Ag₂ZnCoTeO₆ (space group #5); HSE06; magnetic moment: 0.27 μB per atom